Calculated properties

Compound; Symmetry; System; Method; Result
orthorhombic ordered Cd0.5Zn0.5S0.5Se0.5; Pmm2; neutral vacant S site (site 1 of 3), 24-atom supercell; r2SCAN; "mean radial shift ⟨Δr⟩ of the defect's first neighbours (negative if inward) -0.236 Å; max. displacement of host atoms 0.644 Å"
CdK2GeSe4; -; (100) thin film, approximately 8 Å thick, indexed in the ordered unit cell, with S on the outermost Se sites; r2SCAN; electron affinity 3.66 eV
ordered HfS1.5Te0.5; -; neutral vacant Hf site (4-fold site) in a sheet, 36-atom supercell, elemental reference states; r2SCAN; defect formation energy 6.42 eV
tetragonal ordered HgGe0.5Si0.5P2; I-4; Te replacing P, on 1 of 20 sublattice sites; HSE06; theoretical ε(lowest unoccupied) − ε(highest occupied) 0.000 eV